Calculated properties

[HSE06] orthorhombic BaScAgTeSe₂ [Cmc2₁, No. 36] (remark: doubtful: it includes the strain energy of another functional's geometry): enthalpy of mixing ΔH_mix from the Cmcm end members BaScAgSe₃ and BaScAgTe₃ = 3.625 meV per atom